Computed values

an isolated pair of neutral Cs and Ta atoms, lowest electronic state found, spin-unrestricted / scalar-relativistic r2SCAN / difference between the numbers of majority- and minority-spin electrons at 1 Å: 2 / difference between the numbers of majority- and minority-spin electrons at 1.1 Å: 2 / difference between the numbers of majority- and minority-spin electrons at 1.2 Å: 2 / difference between the numbers of majority- and minority-spin electrons at 1.3 Å: 4 / difference between the numbers of majority- and minority-spin electrons at 1.4 Å: 4 / difference between the numbers of majority- and minority-spin electrons at 1.5 Å: 4
free pair of neutral boron and copper atoms, lowest unrestricted SCF solution located / scalar-relativistic r2SCAN / difference between the numbers of majority- and minority-spin electrons at 0.8 Å: 2 / difference between the numbers of majority- and minority-spin electrons at 0.9 Å: 2 / difference between the numbers of majority- and minority-spin electrons at 1 Å: 2 / difference between the numbers of majority- and minority-spin electrons at 1.1 Å: 2 / difference between the numbers of majority- and minority-spin electrons at 1.2 Å: 2 / difference between the numbers of majority- and minority-spin electrons at 1.3 Å: 2
free pair of neutral chlorine and scandium atoms, lowest unrestricted SCF solution located / scalar-relativistic ωB97M-V (remark: unlike r2SCAN's) / difference between the numbers of majority- and minority-spin electrons at 1 Å: 2 / difference between the numbers of majority- and minority-spin electrons at 1.2 Å: 0.00 / difference between the numbers of majority- and minority-spin electrons at 2 Å: 0.00
free pair of neutral helium and chlorine atoms, lowest unrestricted SCF solution located / scalar-relativistic r2SCAN / difference between the numbers of majority- and minority-spin electrons at 0.05 Å: 1 / difference between the numbers of majority- and minority-spin electrons at 0.07 Å: 1 / difference between the numbers of majority- and minority-spin electrons at 0.1 Å: 1 / difference between the numbers of majority- and minority-spin electrons at 0.125 Å: 1 / difference between the numbers of majority- and minority-spin electrons at 0.15 Å: 1 / difference between the numbers of majority- and minority-spin electrons at 0.2 Å: 1